We ran HSE06 on HgPb<sub>6</sub>Te<sub>7</sub> [No. 139] and found that its density is 8.209 g/cm³, its mean distance to the nearest neighbour is 3.155 Å, its lattice constant a is 4.584 Å, its lattice constant c is 44.99 Å and its mean distance from the Hg site to its 6 nearest neighbours is 3.167 Å.
When Al<sub>3</sub>PtLu<sub>2</sub> [No. 166] is calculated with r²SCAN, the density is 9.447 g/cm³, the mean distance to the nearest neighbour is 2.823 Å, the lattice constant a is 5.415 Å, the lattice constant c is 13.00 Å and the mean distance from the Lu site to its 16 nearest neighbours is 3.189 Å.
When CuGa2Te4 [P-42m] is calculated with r²SCAN, the density is 5.729 g/cm³, the mean distance to the nearest neighbour is 2.593 Å, the lattice constant a is 5.753 Å, the lattice constant c is 6.248 Å and the mean distance from the Cu site to its 4 nearest neighbours is 2.578 Å.
When AgAlS2 [P63/mmc] is calculated with r²SCAN, the density is 4.202 g/cm³, the mean distance to the nearest neighbour is 2.372 Å, the lattice constant a is 3.529 Å, the lattice constant c is 14.57 Å and the mean distance from the S site to its 4 nearest neighbours is 2.396 Å. Experiment gives AgAlS2 (chalcopyrite, I-42d) a density of 3.94 g/cm³.
When Ge<sub>3</sub>SbGaTe<sub>6</sub> [No. 160] is calculated with r2SCAN+rVV10, the density is 6.291 g/cm³, the mean distance to the nearest neighbour is 2.848 Å, the lattice constant a is 4.127 Å, the lattice constant c is 63.09 Å and the mean distance from the Sb site to its 6 nearest neighbours is 3.055 Å.
When Mn<sub>2</sub>MgO<sub>3</sub> [No. 12] is calculated with PBEsol, the density is 4.998 g/cm³, the mean distance to the nearest neighbour is 2.130 Å, the lattice constant a is 5.221 Å, the lattice constant b is 9.300 Å, the lattice constant c is 3.018 Å and the β of the conventional cell is 124.3 °.
We ran r²SCAN on V<sub>2</sub>MgS<sub>4</sub> [No. 12] (remark: doubtful: a missing or small moment may come from starting with too little spin, or none) and found that its density is 3.641 g/cm³, its mean distance to the nearest neighbour is 2.391 Å, its lattice constant a is 13.15 Å, its lattice constant b is 3.318 Å, its lattice constant c is 5.793 Å and its β of the conventional cell is 113.4 °.
When ordered ThSi<sub>0.25</sub>Ge<sub>0.75</sub>Se [No. 12] is calculated with r²SCAN, the density is 8.554 g/cm³, the mean distance to the nearest neighbour is 2.972 Å, the lattice constant a is 5.724 Å, the lattice constant b is 17.65 Å, the lattice constant c is 5.724 Å and the β of the conventional cell is 90.19 °.
When Sc2RuIr [P4/mmm] is calculated with r²SCAN, the density is 9.711 g/cm³, the mean distance to the nearest neighbour is 2.763 Å, the lattice constant a is 3.195 Å, the lattice constant c is 6.420 Å and the mean distance from the Ir site to its 8 nearest neighbours is 2.788 Å.
We ran r²SCAN on AlCu [No. 221] (biaxial ε<sub>∥</sub> = +1.6%, (001) plane) and found that its density is 5.848 g/cm³, its mean distance to the nearest neighbour is 2.557 Å, its shortest distance from Cu to its first shell of neighbours is 2.557 Å, its longest distance from Cu to its first shell of neighbours is 2.557 Å and its strain normal to the (001) plane is -3.672 %. Experiment gives unstrained AlCu (η, C2/m) a density of 5.31 g/cm³.
We ran HSE06 on ordered Hg<sub>0.2</sub>Mg<sub>0.8</sub>Se<sub>0.8</sub>Te<sub>0.2</sub> [No. 44] and found that its density is 4.343 g/cm³, its mean distance to the nearest neighbour is 2.616 Å, its lattice constant a is 4.329 Å, its lattice constant b is 4.330 Å, its lattice constant c is 30.24 Å and its mean distance from the Mg site to its 4 nearest neighbours is 2.634 Å.
When ordered MgTe<sub>0.25</sub>S<sub>0.75</sub> [No. 215] is calculated with r²SCAN, the density is 2.660 g/cm³, the mean distance to the nearest neighbour is 2.511 Å, the lattice constant a is 5.852 Å, the mean distance from Te to its 4 nearest neighbours is 2.700 Å and the mean distance from S to its 4 nearest neighbours is 2.484 Å.
When SiO2 [I-42d] is calculated with r²SCAN, the density is 2.232 g/cm³, the mean distance to the nearest neighbour is 1.613 Å, the lattice constant a is 4.945 Å, the lattice constant c is 7.313 Å and the shortest distance from Si to another atom is 1.613 Å. As measured, it has a = 5.07, c = 7.17 Å (β-cristobalite). As measured, SiO2 (α tridymite, C2/c) has a density of 2270 kg/m³.
When Pd<sub>2</sub>LaSrP<sub>2</sub> [No. 164] is calculated with r²SCAN, the density is 6.422 g/cm³, the mean distance to the nearest neighbour is 2.688 Å, the lattice constant a is 4.211 Å, the lattice constant c is 8.440 Å and the mean distance from the Pd site to its 3 nearest neighbours is 2.432 Å.
When CsMgAgSe2 [Cmme] is calculated with r²SCAN, the density is 4.599 g/cm³, the mean distance to the nearest neighbour is 2.755 Å, the lattice constant a is 6.411 Å, the lattice constant b is 14.74 Å, the lattice constant c is 6.466 Å and the mean distance from the Se site to its 3 nearest neighbours is 2.560 Å.
When CuNiRh [No. 99] is calculated with r²SCAN, the density is 10.29 g/cm³, the mean distance to the nearest neighbour is 2.525 Å, the lattice constant a is 2.612 Å, the lattice constant c is 10.64 Å and the mean distance from the Rh site to its 12 nearest neighbours is 2.611 Å.
When ScLuN<sub>2</sub> [No. 65] is calculated with r²SCAN, the density is 8.333 g/cm³, the mean distance to the nearest neighbour is 2.280 Å, the lattice constant a is 4.627 Å, the lattice constant b is 13.84 Å, the lattice constant c is 4.628 Å and the mean distance from the Lu site to its 6 nearest neighbours is 2.323 Å.
We ran r²SCAN on BaMgSiSn<sub>2</sub> [No. 119] and found that its density is 4.950 g/cm³, its mean distance to the nearest neighbour is 3.039 Å, its lattice constant a is 4.874 Å, its lattice constant c is 12.06 Å and its mean distance from the Si site to its 4 nearest neighbours is 2.857 Å.
We ran PBEsol on ordered RbAu<sub>3</sub>Se<sub>1.5</sub>S<sub>0.5</sub> [No. 8] and found that its density is 8.081 g/cm³, its mean distance to the nearest neighbour is 2.595 Å, its lattice constant a is 14.89 Å, its lattice constant b is 6.008 Å, its lattice constant c is 10.39 Å and its β of the conventional cell is 134.2 °.
We ran r²SCAN on ordered Sn<sub>0.5</sub>Si<sub>0.5</sub>S<sub>2</sub> [No. 82] and found that its density is 2.997 g/cm³, its mean distance to the nearest neighbour is 2.176 Å, its mean distance from Si to its 4 nearest neighbours is 2.127 Å and its mean distance from Sn to its 4 nearest neighbours is 2.422 Å.
We ran r²SCAN on MgAg<sub>2</sub>GeSeTe<sub>3</sub> [No. 8] and found that its density is 5.293 g/cm³, its mean distance to the nearest neighbour is 2.573 Å, its lattice constant a is 8.740 Å, its lattice constant b is 8.845 Å, its lattice constant c is 7.621 Å and its β of the conventional cell is 124.4 °.
We ran HSE06 on In<sub>2</sub>SrBa<sub>2</sub>P<sub>4</sub> [No. 12] and found that its density is 4.683 g/cm³, its mean distance to the nearest neighbour is 2.763 Å, its lattice constant a is 16.42 Å, its lattice constant b is 4.233 Å, its lattice constant c is 7.745 Å and its β of the conventional cell is 109.4 °.
When TaGeAs [No. 107] is calculated with r²SCAN, the density is 11.15 g/cm³, the mean distance to the nearest neighbour is 2.734 Å, the lattice constant a is 3.396 Å, the lattice constant c is 8.482 Å and the mean distance from the Ta site to its 10 nearest neighbours is 2.785 Å.
When SrGe<sub>5</sub>Te<sub>6</sub> [No. 12] is calculated with HSE06, the density is 5.817 g/cm³, the mean distance to the nearest neighbour is 2.886 Å, the lattice constant a is 7.605 Å, the lattice constant b is 12.88 Å, the lattice constant c is 7.475 Å and the β of the conventional cell is 108.5 °.
We ran r2SCAN+D3(BJ) on tungsten(IV) selenide (WSe<sub>2</sub>) [No. 186] and found that its density is 9.138 g/cm³, its mean distance to the nearest neighbour is 2.529 Å, its lattice constant a is 3.300 Å, its lattice constant c is 26.34 Å and its shortest distance from W to another atom is 2.528 Å. As measured, WSe2 (P63/mmc) has a density of 9.2 g/cm³.
We ran r²SCAN on Ga<sub>2</sub>AgTa [No. 123] and found that its density is 11.07 g/cm³, its mean distance to the nearest neighbour is 2.796 Å, its lattice constant a is 4.124 Å, its lattice constant c is 3.777 Å and its mean distance from the Ta site to its 12 nearest neighbours is 2.836 Å.
When TlHPbF<sub>6</sub> [No. 1] is calculated with PBEsol, the density is 5.831 g/cm³, the mean distance to the nearest neighbour is 1.826 Å, the lattice constant a is 4.397 Å and the mean distance from the Pb site to its 6 nearest neighbours is 2.149 Å.
We ran r²SCAN on Sc<sub>2</sub>B<sub>3</sub>N<sub>5</sub> [No. 44] and found that its density is 3.875 g/cm³, its mean distance to the nearest neighbour is 1.687 Å, its lattice constant a is 2.818 Å, its lattice constant b is 16.78 Å, its lattice constant c is 3.486 Å and its mean distance from the B site to its 4 nearest neighbours is 1.624 Å.
We ran r²SCAN on GaInMgTe<sub>2</sub>S<sub>2</sub> [No. 1] and found that its density is 4.348 g/cm³, its mean distance to the nearest neighbour is 2.448 Å, its lattice constant a is 5.730 Å, its lattice constant b is 5.985 Å, its lattice constant c is 7.044 Å and its mean distance from the Mg site to its 4 nearest neighbours is 2.640 Å.
When Al<sub>2</sub>VTa [No. 123] is calculated with r²SCAN, the density is 7.706 g/cm³, the mean distance to the nearest neighbour is 2.746 Å, the lattice constant a is 2.751 Å, the lattice constant c is 8.138 Å and the mean distance from the Ta site to its 12 nearest neighbours is 2.841 Å.
When AuYSTe [No. 166] is calculated with HSE06, the density is 7.295 g/cm³, the mean distance to the nearest neighbour is 2.748 Å, the lattice constant a is 4.491 Å, the lattice constant c is 34.84 Å and the mean distance from the Au site to its 4 nearest neighbours is 2.874 Å.
We ran r2SCAN+rVV10 on VTiS<sub>3</sub>Se [No. 8] and found that its density is 3.947 g/cm³, its mean distance to the nearest neighbour is 2.399 Å, its lattice constant a is 13.14 Å, its lattice constant b is 3.350 Å, its lattice constant c is 5.838 Å and its β of the conventional cell is 116.2 °.